Computed values

With RPBE ΔSCF on r²SCAN+rVV10 geometries, we obtain for a surface Ru atom (bonded to 6 Al and 4 Ru, and to Ru of the adsorbate; 0.1 Å above the adsorbate-free surface's top heavy atom; Ru-Al 2.53 to 2.63 Å, Ru-Ru 2.98 to 3.10 Å, Ru-adsorbate Ru 3.02 Å) beside intact adsorbed (benzene)(1,3-cyclohexadiene)ruthenium on clean RuAl(110) surface (adsorbed at an areal density of 1.00/nm²) (remark: its lab check passed, but had no case like this; partly dissociated, with a bond stretched by over 18%; its calibration, in a metal, may not carry over; at best metastable, as a reacted form is lower) a BE(Ru 3d5/2) relative to the Fermi edge with single-line experimental calibration of 278.68 eV. With RPBE ΔSCF on r²SCAN+rVV10 geometries, we obtain for a surface Ru atom (bonded to 9 Ru, and to Hf of the adsorbate; 0.1 Å above the adsorbate-free surface's top heavy atom) beside intact adsorbed Hf(MeCp)2Me(OMe) on clean Ru(0001) surface (adsorbed at an areal density of 0.63/nm²) (remark: its lab check passed, but had no case like this; partly dissociated, with a bond stretched by over 18%; at best metastable, as a reacted form is lower) a BE(Ru 3d5/2) relative to the Fermi edge with single-line experimental calibration of 279.63 eV and a ruthenium 3d5/2 core-electron binding energy shift (ΔCEBE) from the same level in the substrate of -0.36 eV.